interstitial H in amorphous InGaZnO4 (cooling rate of 3 × 10¹² K/s), 168-atom model no. 5, EF = E_CBM, chemical potential from ½H2 / HSE06 (relaxed in HSE06) (remark: a learned potential made the glass; not checked against measurements; includes a lasting rearrangement of the glass) / lowest formation energy over all sites for a hydroxyl next to two trapped electrons at charge -1 0.45 eV